Calculated properties

We ran DFT-r2SCAN on Pt replacing Fe (Pt_Fe) in Al₆Fe (Cmcm) (1 in 4) and found that its density of states N(E) averaged over approximately EF ± 0.4 eV is 0.334 states/eV per atom.
We ran DFT-PBEsol on Cl₂In₂S₅Sb₄Se₃ (P1) (remark: doubtful) and found that its hole effective mass (harmonic mean over directions) is 0.483 mₑ.
When FrH₃K₂ (P3̄m1) is calculated with DFT-PBEsol (remark: doubtful), the average electron effective mass is 0.41 mₑ.
When a neutral In vacancy (next to 1 As, 2 P and 1 Sb) in In8P6AsSb (Amm2) (32-atom cell, from the pure elements) is calculated with PBEsol+D3 (remark: doubtful: it includes the strain energy of another functional's geometry), the formation enthalpy is 2.37 eV.
We ran SCAN on Ba₃HfO₇Zr (Cmcm) (remark: doubtful: it includes the strain energy of another functional's geometry) and found that its excess enthalpy over a mechanical mixture of I4/mmm Ba₃Hf₂O₇ and I4/mmm Ba₃Zr₂O₇ is -0.256 meV/atom.
When a neutral Ni antisite on the Ir site (Ni_Ir) in CaIrNi (C2/m) (36-atom cell, from the pure elements) is calculated with PET-OMat-S (machine-learned potential), the formation enthalpy is 0.47 eV.
When Y replacing La (Y_La) in La₂Ni₃Ru (R3̄m) (1 in 8) is calculated with r²SCAN+SOC, the density of states N(E) averaged over approximately EF ± 0.4 eV is 0.784 states/eV per atom.
When GaNi₄Pt₄ (I4/mmm) is calculated with DFT (LDA), the density of states N(E) averaged over approximately EF ± 0.2 eV is 1.331 states/eV per atom and the maximum site-projected spin moment is 0.000 Bohr magnetons.
We ran r²SCAN+D3(BJ) on the neutral Se vacancy (V_Se) (site 2 of 3) in Hf₂Se₃TaTe₃ (P3m1) (36-atom cell) and found that its average outward movement of the atoms coordinating the defect site is -0.010 angstrom and its maximum host-atom displacement is 0.030 angstrom.
We ran DFT-PBEsol on HfTi5In6 (Immm) and found that its density of states N(E) averaged over approximately EF ± 0.4 eV is 0.837 states/eV per atom.
When Zr replacing Mo (Zr_Mo) in AlB2-type B₂Mo (1 in 18) is calculated with r²SCAN+D3(BJ)+SOC, the substitution energy E_sub is -2.25 eV.
When a (100) slab of ordered Hf₀.₈Ti₀.₂C (about 7 Å thick ({310} on the underlying cubic axes), with B for the outermost C) is calculated with DFT-PBEsol, the mean nearest-neighbour distance is 2.157 angstrom, the vertical distance between the top and bottom atoms is 6.684 angstrom and the nearest-neighbor distance between a substituted site and the rest of the film is 2.282 angstrom.